Computed values

crystal  space group  system  method  remark  result
NbLu₂LiO₆  R3  -  DFT-r2SCAN  without LO-TO splitting  top optical phonon 725 cm-1
NiPtRu₂  Cmmm  +0.8% (100) biaxial strain  DFT-HSE06  -  volume 13 Å³/atom
Sc₂B₂O₄SeS  Cm  constrained to the Y₂B₂O₄SeS lattice  r2SCAN+D3(BJ)  -  mean electronic relative permittivity 4.361; long-wavelength refractive index (mean over directions) 2.088
Al₂Ga₂N₃P  Cmm2  -  DFT-HSE06  -  mean electron mass 0.25 m_e